Calculated properties

formula & case & functional & remark & Na–C bond-stretching force constant (3 nearest C neighbours) [eV/Å²] & k_stretch(Na–C) for the 4th nearest C [eV/Å²] \\
\hline
diamond (carbon) & Na substitutional (NaC), charge q = 0, 2S = 3 & HSE06 & from a small supercell, whose images affect the defect strongly; rough, as an atom is too loosely held to be harmonic & 19.9 & 18.9 \\